First-principles data

CoPtAl2 (P21) / optB86b-vdW / net magnetic moment: 0.13 μB/atom
LaCoZn3 (#221), external pressure of 10 GPa / GGA-PBEsol / net magnetic moment: 0.00 μB/atom
Mn4Pt2CuAg (C222), +3% biaxial strain in the (001) plane / AM05 / net magnetic moment: 0.02 μB/atom
CsCl-type MnRh, spin spiral with a rotation angle of 120° / HSE06 / net magnetic moment: 0.00 μB/atom
V3ZrS3Se5 (#8) / HSE06+D3(BJ) / net magnetic moment: 0.30 μB/atom
FeNiCu2 (P4mm) / PBEsol+SOC / net magnetic moment: 0.73 μB/atom
MnFePdNi9 (P4mm) / LDA / net magnetic moment: 0.94 μB/atom
ScMnF5 (#15) / r²SCAN / net magnetic moment: 0.71 μB/atom